{"compound": "TiAl2", "space_group": "Cmmm, #65", "system": "Si(Al) (site 1 of 3), sublattice concentration 1/24", "method": "r2SCAN", "DOS near EF (about ±0.4 eV) [states/eV per atom]": 0.427}
{"compound": "ZrIrRhIn", "space_group": "I-4m2, #119", "system": "neutral Rh(Zr), 32 atoms per supercell, pure elements as reference", "method": "r2SCAN", "E_form [eV]": 2.7}
{"compound": "ScPdSi(11-20) surface", "space_group": "P-6m2, #187", "system": "4.2-Å-thick slab", "method": "r2SCAN+SOC", "specific surface energy [J/m²]": 1.7}
{"compound": "MgZn2S3(100) surface", "space_group": "Cmc2_1, #36", "system": "11.6-Å-thick slab", "method": "LAK", "remark": "doubtful: it includes the strain energy of another functional's geometry", "specific surface energy [J/m²]": 0.5}
{"compound": "In2SeS", "space_group": "P63mc", "system": "sheet, 1 layer", "method": "LDA", "remark": "doubtful: it includes the strain energy of another functional's geometry", "formation energy [eV per atom]": -0.5}
{"compound": "Fe2CoPt2Ni", "space_group": "P4mm", "method": "r2SCAN", "V/N [A^3/atom]": 13}
{"compound": "VB2F8", "space_group": "C2/m, #12", "method": "r2SCAN+D3(BJ)", "maximum local spin moment [μB]": 2.453}
{"compound": "Cu2ZnGa2Se4S", "space_group": "Cm, #8", "method": "LDA", "V/N [A^3/atom]": 20}
{"compound": "KLiAgVO4", "space_group": "I-4", "method": "PBE0", "remark": "doubtful: it includes the strain energy of another functional's geometry", "mixing enthalpy with respect to I-42m KAg2VO4 and I-42m KLi2VO4 [meV per atom]": -20.00}
{"compound": "Zr2Ti3C5", "space_group": "R-3m, #166", "system": "neutral V(Zr), 40 atoms per supercell, pure elements as reference", "method": "r2SCAN", "E_form [eV]": 9.3}
{"compound": "YAg7Al5", "space_group": "C2, #5", "system": "Si(Al) (next to 6 Ag and 4 Al), sublattice concentration 1/10", "method": "HSE06", "substitution energy E_sub [eV]": 0.8}
{"compound": "FePt8", "space_group": "I4/mmm", "method": "MEAM (force field)", "stiffness matrix element C44 [GPa]": 85.73, "Voigt-Reuss-Hill Poisson ratio ν_VRH": 0.384, "polycrystalline P-wave velocity [km/s]": 4.268, "aggregate shear-wave velocity VS [km/s]": 1.850, "θD^el [K]": 254.0}
{"compound": "SrAgO2(110) surface", "space_group": "C2/m, #12", "system": "8.6-Å-thick slab", "method": "r2SCAN", "vacuum work function [eV]": 5.7}
{"compound": "RbMgCrBr6", "system": "thin (11-20)-oriented layer, approximately 10 Å thick, with I on the outermost Br sites", "method": "r2SCAN", "VBM depth below vacuum [eV]": 6.5}
{"compound": "LiSrAs(010) surface", "space_group": "Pnma, #62", "system": "11.2-Å-thick slab", "method": "r2SCAN", "VBM depth below vacuum [eV]": 3.1}
{"compound": "Pt4PdAu", "space_group": "P4/mmm, #123", "system": "neutral Pt(Pd), 24-atom host supercell", "method": "PBEsol", "DOS near EF (about ±0.4 eV) [states/eV per atom]": 1.299}
{"compound": "LaRhAl5", "space_group": "P4/mmm, #123", "system": "Ga(Al) (3-fold site), sublattice concentration 1/20", "method": "PBEsol+DMFT", "maximum long-time d-shell magnetic moment in the paramagnetic phase [μB]": 0.039, "largest equal-time local magnetic moment of any d shell [μB]": 1.119}
{"compound": "CaMnIrO4", "space_group": "P2/m, #10", "method": "AM05", "calculated Eg [eV]": 0.0}
{"compound": "Au3Ag8", "space_group": "C2/m, #12", "method": "r2SCAN", "formation energy [eV per atom]": -0.1}
{"compound": "Ba2Ag2Al2Ga3Sn", "space_group": "C2, #5", "method": "r2SCAN", "crystallographic density Dx [g/cc]": 6.041, "mean distance to the closest neighbouring atom [Å]": 2.844, "unit-cell parameter a [Å]": 6.443, "unit-cell parameter b [Å]": 11.57, "lattice parameter c [Å]": 6.431, "angle between the a and c axes of the conventional cell [°]": 90.33}
{"compound": "Mg2Hf2SbAs", "space_group": "Cmcm, #63", "method": "r2SCAN", "aggregate shear-wave velocity VS [km/s]": 2.389, "θD^el [K]": 284.3}
{"compound": "BaCaPt", "space_group": "P4/nmm, #129", "method": "MACE-MPA-0 (machine-learned potential)", "bulk elastic modulus [GPa]": 34}
{"compound": "BaIn2Te4", "space_group": "Cccm, #66", "system": "Sb(Te) (site 1 of 2), sublattice concentration 1/16", "method": "SOGGA", "total spin moment per cell [μB]": 1.003, "maximum local spin moment [μB]": 0.263}
{"compound": "BaSr3Pd", "space_group": "Pm-3m, #221", "system": "neutral O(i), 35 atoms per supercell, pure elements as reference", "method": "HSE06", "remark": "doubtful: it includes the strain energy of another functional's geometry", "E_form [eV]": -4.6}
{"compound": "Al2BP2As", "space_group": "I-4m2, #119", "method": "PBEsol", "bulk elastic modulus [GPa]": 97}
{"compound": "YF3", "space_group": "P-3c1", "method": "ωB97X", "calculated widest band gap in the vicinity of the Fermi level [eV]": 15.55, "calculated E_gap (HOMO-LUMO) [eV]": 15.55}
{"compound": "SrCaIr2Si2", "space_group": "P4mm, #99", "system": "Ni(Ir), sublattice concentration 1/8", "method": "vdW-DF-cx", "DOS near EF (about ±0.4 eV) [states/eV per atom]": 0.499}
{"compound": "LuCuCoP2(100) surface", "space_group": "I-4m2, #119", "system": "3.8-Å-thick slab", "method": "PBEsol", "calculated Eg [eV]": 0.0}
{"compound": "Hf6C3N2O(100) surface", "space_group": "C2/m, #12", "system": "13.7-Å-thick slab", "method": "MS-B86bl", "DOS near EF (about ±0.2 eV) [states/eV per atom]": 0.224}
{"compound": "Ag2RuBr6", "system": "neutral V(Ru) in a sheet, 36-atom host supercell", "method": "r2SCAN", "remark": "doubtful", "vacuum work function [eV]": 6.5}
{"compound": "ReSTe", "space_group": "P-1", "system": "sheet, 1 layer", "method": "TASK", "VBM depth below vacuum [eV]": 5.1}
{"compound": "CaScTaIr2", "space_group": "I-4m2", "system": "(100) surface, 6.5 Å film", "method": "r2SCAN", "mean distance to the closest neighbouring atom [Å]": 2.654, "distance between the top and bottom atomic planes of the slab [Å]": 4.493, "shortest interatomic distance [Å]": 2.464}